First-principles data

Ca2PdAuAl4 (space group Amm2) | r2SCAN meta-GGA | nearest neighbours (Pd–Al) 2.56 Å | nearest neighbours (Au–Al) 2.61 Å | nearest neighbours (Ca–Pd) 2.89 Å | nearest neighbours (Ca–Au) 2.93 Å
MnFe2Ir (space group P4/mmm) | r2SCAN meta-GGA | nearest neighbours (Fe–Fe) 2.58 Å | nearest neighbours (Mn–Ir) 2.58 Å
Y2FeNi2 (space group Immm) | r2SCAN meta-GGA | nearest neighbours (Fe–Ni) 2.40 Å | nearest neighbours (Y–Ni) 2.89 Å
HfS₅Sc₂ (space group Cmcm) | r2SCAN meta-GGA | nearest neighbours (Hf–S) 2.45 Å | nearest neighbours (Sc–S) 2.48 Å
Cu₉O₄₈Ta₁₆ (space group Fmmm) | r2SCAN+U | nearest neighbours (Ta–O) 1.92 Å | nearest neighbours (Cu–O) 1.98 Å
CaCl₄K₂ (space group Pbam) | r2SCAN+rVV10 | nearest neighbours (Ca–Cl) 2.68 Å | nearest neighbours (K–Cl) 3.06 Å
Ca2NiGa3 (space group Cm) | r2SCAN meta-GGA | nearest neighbours (Ni–Ga) 2.46 Å | nearest neighbours (Ca–Ga) 3.01 Å
Al₄Pt₄Sr₃ (space group Cmcm) | r2SCAN meta-GGA | nearest neighbours (Pt–Al) 2.47 Å | nearest neighbours (Sr–Pt) 3.19 Å
IrSSe₂Y₄ (space group Imma) | r2SCAN meta-GGA | nearest neighbours (Y–Ir) 2.73 Å | nearest neighbours (Y–S) 2.82 Å | nearest neighbours (Y–Se) 2.91 Å
CaIr₂Si₂Sr (space group P4mm) | r2SCAN meta-GGA | nearest neighbours (Ir–Si) 2.40 Å | nearest neighbours (Ca–Si) 3.09 Å | nearest neighbours (Sr–Si) 3.22 Å
Ag₃GaLa₆ (space group P2₁/m) | r2SCAN meta-GGA | nearest neighbours (La–Ag) 3.00 Å | nearest neighbours (La–Ga) 3.09 Å
LaScGa (space group P4/nmm) | r2SCAN meta-GGA | nearest neighbours (Sc–Ga) 2.84 Å | nearest neighbours (La–Ga) 3.19 Å
Br₁₁Np₂Rb (space group Ibam) | r2SCAN+U | nearest neighbours (Np–Br) 2.62 Å | nearest neighbours (Rb–Br) 3.66 Å
MnPt₂Rh (space group Cmmm) | r2SCAN meta-GGA | nearest neighbours (Mn–Pt) 2.74 Å | nearest neighbours (Rh–Pt) 2.74 Å
C₁₂H₁₈BaN₈O₁₀ (space group C2) | r2SCAN+rVV10 | nearest neighbours (Ba–O) 2.75 Å
Ag₂Au₃Cu₃ (space group Immm) | r2SCAN meta-GGA | nearest neighbours (Cu–Au) 2.68 Å | nearest neighbours (Cu–Ag) 2.72 Å
MgO₅SiV (space group Cc) | r2SCAN+U | nearest neighbours (Si–O) 1.62 Å | nearest neighbours (V–O) 1.69 Å | nearest neighbours (Mg–O) 2.07 Å
CuMg₂Sr₂ (space group C2/c) | r2SCAN meta-GGA | nearest neighbours (Mg–Cu) 2.71 Å | nearest neighbours (Sr–Cu) 3.30 Å
InNd₂Ni₂ (space group P4/mbm) | r2SCAN meta-GGA | nearest neighbours (Ni–Ni) 2.45 Å | nearest neighbours (Nd–Ni) 2.90 Å | nearest neighbours (Ni–In) 3.01 Å
CaGa₄Nb₂ (space group I4/mmm) | r2SCAN meta-GGA | nearest neighbours (Ga–Ga) 2.72 Å | nearest neighbours (Nb–Nb) 2.75 Å | nearest neighbours (Ca–Ga) 2.89 Å
Ir2CrGe (space group I4/mmm) | r2SCAN meta-GGA | nearest neighbours (Ir–Cr) 2.66 Å | nearest neighbours (Ir–Ge) 2.66 Å
F₆MgRbSc (space group Imma) | r2SCAN meta-GGA | nearest neighbours (Mg–F) 1.92 Å | nearest neighbours (Sc–F) 2.00 Å | nearest neighbours (Rb–F) 2.83 Å
CuAuTe4 (space group P2/c) | r2SCAN+rVV10 | nearest neighbours (Cu–Te) 2.57 Å | nearest neighbours (Au–Te) 2.68 Å
Na2AgSnBr5 (space group Cmc21) | r2SCAN+rVV10 | nearest neighbours (Ag–Br) 2.62 Å | nearest neighbours (Sn–Br) 2.77 Å | nearest neighbours (Na–Br) 2.98 Å